| Crystal | System | Method | Remark | Result |
|---|---|---|---|---|
| crystalline Ta$_3$Pt on a-HfO$_2$, with 2 O/nm² at the interface | - | r2SCAN with HSE06 band edges | a learned potential made the glass; doubtful | p-type SBH 3.953 eV |
| TmMg (100) [Pm$\bar{3}$m]/Zn$_3$P$_2$ (001) [P4$_2$/nmc] interface | - | r2SCAN+rVV10 | this method failed a lab check: work of separation | separation work 2.88 J m⁻² |
| Hf$_2$Ga deposited on CdTe (110) | - | r²SCAN | - | interfacial energy 0.44 J m⁻² |
| Ca$_5$Au$_3$ deposited on Si (111) | - | r2SCAN with HSE06 band edges | this method failed its lab check | n-type SBH 0.49 eV; p-type SBH 0.63 eV |
| WIr deposited on Ge (001) | - | r2SCAN with HSE06 band edges | this method failed its lab check | n-type SBH 0.61 eV; p-type SBH 0.04 eV |
| Li$_2$Te (110) [Fm$\bar{3}$m]/SnO$_2$ (100) [P4$_2$/mnm] interface | - | r2SCAN+rVV10 | - | separation work 1.28 J m⁻²; shortest interatomic distance across the interface 1.83 Å; interface dipole (ID) -1.59 eV |
| P-3m1 MgBe2N2(0001) on P63mc ZnO(11-20) | - | r2SCAN+rVV10 with HSE06 band edges | - | barrier height for holes going from MgBe$_2$N$_2$ to ZnO 1.60 eV; barrier height for electrons going from ZnO to MgBe$_2$N$_2$ 4.51 eV |
| MoSi$_2$(110)/Si(001) interface with Sb substituted for Si | 1.12×10¹⁴ per cm² | HSE | an idealized interface; the same calculation in r2SCAN failed its lab check | E(Si site, interior of Si) − E(main interface site) 1.03 eV; dopant energy on the Si lattice site in the third Si atomic layer from the interface, relative to the primary interface site 0.08 eV; relative energy E$_{rel}$ on a lattice site in the 1st atomic plane of Si (main interface site taken as zero) 0.00 eV; relative energy (Si site in bulk-like MoSi$_2$ vs. main interface site) 2.18 eV |
| Ge (100) [Fd$\bar{3}$m] contacted by TiRu (110) [Pm$\bar{3}$m] | - | r2SCAN+rVV10 with HSE06 band edges | this method failed a lab check: a barrier's change between two metals on one substrate | n-type SBH 0.61 eV; p-type SBH 0.06 eV |
| RuAl (110)/BaF$_2$ (110) (fluorite structure) | - | r2SCAN+rVV10 | - | interface spacing 2.41 Å |
| PtTeS/PtTe$_2$ van der Waals heterostructure | - | r2SCAN+rVV10 with HSE06 band edges | unreliable, as it has next to no gap; this method failed a lab check: barrier for holes | barrier height for holes going from PtTe$_2$ to PtTeS 1.324 eV |
| RuAl (110)/AlF$_3$ (10$\bar{1}$0) (rhombohedral trifluoride structure) | - | r2SCAN+rVV10 with HSE06 band edges | - | n-type SBH 4.03 eV |
| GaN/a-Al$_{0.5}$In$_{0.5}$O$_{1.29}$N$_{0.14}$ interface | - | r2SCAN with hybrid band edges | a learned potential made the glass; this method failed a lab check: barrier for electrons | barrier height for electrons going from GaN to Al$_{0.5}$In$_{0.5}$O$_{1.29}$N$_{0.14}$ -0.478 eV |
| Dy on In2AsP(001) | - | r²SCAN | - | interfacial energy -3.53 J m⁻² |
| SiC (110) [F$\bar{4}$3m] contacted by Ta$_2$Ni (211) [I4/mcm] | - | r2SCAN+rVV10 with HSE06 band edges | this method failed a lab check: a barrier's change between two metals on one substrate | n-type SBH 0.42 eV; p-type SBH 1.80 eV |
| AlP (110) [F$\bar{4}$3m]/Ge (110) [Fd$\bar{3}$m] | - | HSE | - | barrier height for holes going from AlP to Ge -1.85 eV |